Simulation summary

| Formula | Symmetry | System | Functional | Result |
|---|---|---|---|---|
| IrNbSi | Pnma, #62 | constrained to the ZrIrSi lattice | r2SCAN meta-GGA | bulk modulus 178 GPa |
| InGeP | P3m1, #156 | ε_biax = -1.5% in the (0001) plane | HSE06 hybrid DFT | calculated band gap 0.93 eV |